Calculated properties

Q: What does RPBE ΔSCF on r2SCAN+rVV10 geometries give for a surface W atom (bonded to 10 W, and to Mo of the adsorbate; level with the adsorbate-free surface's top heavy atom) beside reacted Mo(NtBu)2(NMe2)2 (split into C10H24MoN3 (on W) and C2H6N (on W)) on bare W(110) (coverage 0.67 per nm²) (remark: its lab check passed, but had no case like this; other products may be lower)?
A: The W 4f7/2 BE (vs. E$_F$, one-point calibration to experiment) is 31.08 eV and the W 4f7/2 core-level shift with respect to the substrate line is -0.31 eV.